melt-quenched amorphous InGaZnO$_4$ (quench rate 3 K/ps), 24 Zn atoms, non-defective cell, melt-quench realization 2
functional: r2SCAN
remark: not checked against measurements; a learned potential made the glass
site-to-site standard deviation of the initial-state zinc 1s core-level shift: 0.33 eV
minimum initial-state Zn 1s binding energy shift relative to the mean: -0.96 eV
maximum initial-state Zn 1s binding-energy shift relative to the mean over these atoms: 0.73 eV

OH-terminated α-cristobalite SiO$_2$(101) bearing 4.9 single Si–OH groups per square nanometer, C atom (in C6H20HfLaN3O2; bonded to 3 H and N; one of 5 alike) of the adsorbed product of the step La-O-H* + Hf(NMe2)4 → La-O-Hf(NMe2)3* + HNMe2 (earlier: LaCp3 binds at O-H and loses Cp as CpH, then H2O replaces the grafted group's Cp with OH, releasing CpH (twice)), adsorption density 0.61 nm⁻²
functional: r2SCAN on r2SCAN+rVV10 geometries
remark: the product may have lower forms
ground-state QTAIM charge of C: 0.37 e
final-state partial charge on C from Bader analysis, including the charge of the core hole: -0.73 e
Bader electrons gained by the adsorbate upon core-hole creation (overestimates the charge transfer): 0.06
range of initial-state C 1s core-level shifts among like atoms (max − min): 0.63 eV